hexagonal CdCsP (P63/mmc, no. 194), gap: HSE06, wavelength: 2000, height: 310 | MPB, on r2SCAN with the gap of HSE06 | least pitch of two waveguides at 2000 nm 1536 nm